Simulation summary

Compound, Space group, Theory, Result
Sr2GaWO6, "P2_1/c, no. 14", r²SCAN+U, average on-site plus induced spin moment μs per W 1 μ_B
La2Fe2Ge2N, "C2/m, no. 12", r2SCAN, average on-site plus induced spin moment μs per Fe 2.71 μ_B
SrCo(CO3)2, "P-1, no. 2", r²SCAN+U, average on-site plus induced spin moment μs per Co 3 μ_B
K2EuBe2F8, R-3m, r²SCAN+U, average on-site plus induced spin moment μs per Eu 7 μ_B
orthorhombic perovskite LaMnO3, -, r2SCAN, average on-site plus induced spin moment μs per Mn 3.99 μ_B
Nb2Co2Al, "P4/mbm, no. 127", r2SCAN, average on-site plus induced spin moment μs per Co 0.70 μ_B
β-CsCoO2, -, r2SCAN, average on-site plus induced spin moment μs per Co 3.58 μ_B
TaVO4, Cmmm, r²SCAN+U, average on-site plus induced spin moment μs per V 2 μ_B
VP2O7, "C2/c, no. 15", r²SCAN+U, average on-site plus induced spin moment μs per V 1 μ_B
ZnPt2RhO6, "Cmmm, no. 65", r2SCAN, average on-site plus induced spin moment μs per Rh 0.38 μ_B
RbRuCl6, R-3m, r²SCAN+rVV10, average on-site plus induced spin moment μs per Ru 3 μ_B
Ca2CuO2Br2, "I4/mmm, no. 139", r2SCAN, average on-site plus induced spin moment μs per Cu 0.63 μ_B